Simulation summary

When As4 Ga1 In5 Sb2 [Pm] is calculated with PBE, the average distance from Sb to its 4 nearest neighbors is 2.805 Å.

We ran r2SCAN on As3 In4 Sb1 [Cm] and found that its average distance from Sb to its 4 nearest neighbors is 2.797 Å.

When As1 Cu5 O10 Sb1 [P1] is calculated with r2SCAN, the average distance from Sb to its 4 nearest neighbors is 1.889 Å.

When As1 Ga6 P3 Sb2 [C2] is calculated with PBE, the average distance from Sb to its 4 nearest neighbors is 2.619 Å and the average distance from As to its 4 nearest neighbors is 2.482 Å.